Computed values

* CaC6 (P6/mmm): anisotropic Eliashberg theory in r2SCAN T$_{c}$ (anisotropic Eliashberg, r2SCAN) 19.1 K; vs lab value: CaC6 (R-3m): superconducting temperature 11.5 K
* TiCuAl$_{2}$ (P4/mmm, No. 123): anisotropic Eliashberg theory in r2SCAN T$_{c}$ (anisotropic Eliashberg, r2SCAN) 0.0 K
* ErNb$_{3}$C$_{4}$ (R$\bar{3}$m, No. 166): anisotropic Eliashberg theory in r2SCAN T$_{c}$ (anisotropic Eliashberg, r2SCAN) 21.3 K
* LaSiH (Cmcm): anisotropic Eliashberg theory in r2SCAN T$_{c}$ (anisotropic Eliashberg, r2SCAN) 0.0 K
* LiSn2Se3 (Cmcm): anisotropic Eliashberg theory in r2SCAN T$_{c}$ (anisotropic Eliashberg, r2SCAN) 8.3 K
* HfZrCu (P4/nmm, No. 129): anisotropic Eliashberg theory in r2SCAN T$_{c}$ (anisotropic Eliashberg, r2SCAN) 0.1 K
* Nb$_{6}$SnSb (Pm$\bar{3}$, No. 200): anisotropic Eliashberg theory in r2SCAN T$_{c}$ (anisotropic Eliashberg, r2SCAN) 19.7 K
* Li$_{3}$In (Fm$\bar{3}$m, No. 225): anisotropic Eliashberg theory in r2SCAN T$_{c}$ (anisotropic Eliashberg, r2SCAN) 1.3 K
* MgIn$_{2}$ (Cmmm, No. 65): anisotropic Eliashberg theory in r2SCAN T$_{c}$ (anisotropic Eliashberg, r2SCAN) 1.5 K
* L10 PtZn: anisotropic Eliashberg theory in r2SCAN T$_{c}$ (anisotropic Eliashberg, r2SCAN) 0.0 K
* ThBiSb (P4/nmm, No. 129): anisotropic Eliashberg theory in r2SCAN T$_{c}$ (anisotropic Eliashberg, r2SCAN) 0.0 K
* Pt2HgCd (P4/mmm): anisotropic Eliashberg theory in r2SCAN T$_{c}$ (anisotropic Eliashberg, r2SCAN) 0.0 K